V3Mn4Al [Pmmm] / r2SCAN (remark: metallic, and in good metals electrons carry most of the heat) / bulk-to-shear modulus ratio 1.18 / longitudinal sound velocity 5.87 km s⁻¹ / transverse elastic wave velocity vt 3.70 km s⁻¹ / Debye-averaged speed of sound 4.07 km s⁻¹ / TD 508 K / minimum lattice thermal conductivity κ_min 1.3 W/m·K